HSE06 hybrid DFT run on anatase titanium dioxide (I4_1/amd), titanium vacancy defect (VTi), charge -1, spin 1/2, about Cs symmetry, nucleus: Ti with 6 O at 1.85 to 2.04 Å, 2.04 Å from the atom with the most spin (remark: this charge is never the stable one; the state is in doubt) finished: isotropic HFCC of titanium-47 = 2.89 MHz, axial component of the ⁴⁷Ti hyperfine tensor, (A∥ − a_iso)/2 = 0.44 MHz, nuclear quadrupole coupling constant CQ of ⁴⁷Ti = 49.1 MHz, electric field gradient asymmetry parameter = 0.14, net unpaired spin inside the atomic Voronoi polyhedron = -0.019 electrons, integrated s spin density inside the atomic PAW sphere = -0.001 electrons